With DFT (r2SCAN), we obtain for In5LaRh (P4/mmm) a formation energy of -0.58 eV per atom.
With DFT (r2SCAN), we obtain for the (103) facet of CuHf4Pd (P4/mmm) a work function of 4.04 eV.
With DFT (r2SCAN), we obtain for HfRh (Pm-3m) a root-mean-square Fermi velocity of 6.22 10⁵ m/s, a plasma frequency along a of 7.14 eV, a plasma frequency along b of 7.14 eV and a plasma frequency along c of 7.14 eV.
Calculations on the (021) facet of CdCu2GeSeTe3 (Cm) with r2SCAN+rVV10 (remark: may be polar) yield a surface energy of 0.52 J/m².
With DFT (r2SCAN), we obtain for YZn3Ga (I4mm) an elongation of the equilibrium shape of 1, a flatness of the equilibrium shape of 1.05, a share of the equilibrium shape on its main form of face of 44 %, a mean surface energy of the equilibrium shape of 1.265 J/m², a formation energy of a 5 nm particle of -0.285 eV per atom and a sphericity of the equilibrium shape of 0.95.
With DFT (r2SCAN), we obtain for Pd5ScTe (P4/mmm) a formation energy of -0.64 eV per atom.
Calculations on InSeY2 (R-3m) with r2SCAN+rVV10 yield a calculated band gap of 0.00 eV.
Calculations on Ir3Sc2Si4 (Cmce) with DFT-PBEsol yield a magnetic moment of 0.00 μB per atom.
With DFT (r2SCAN), we obtain for Co16Si15Sn (Fm-3m) a magnetic moment of 0.45 μB per atom.
With DFT (r2SCAN), we obtain for FeGa4Mn3 (P4/mmm) a calculated band gap of 0.00 eV.
With r2SCAN+U, scaled to measurement, we obtain for Al14Ca11O32 (C2) an energy of Mn²⁺'s emission from r2SCAN+U of 2.08 eV.
With hybrid DFT (HSE06), we obtain for O28Si8Y7Zr (P1) a calculated band gap of 1.79 eV.